{"formula": "CaGeF4", "sg": "P4/nmm", "xc": "PBE+D3(BJ)", "density ρ [g/cm³]": 3.775, "mean nearest-neighbor separation [Å]": 2.137, "lattice constant a [Å]": 4.139, "c lattice constant [Å]": 9.694, "average distance from the Ge site to its 5 nearest neighbors [Å]": 2.092}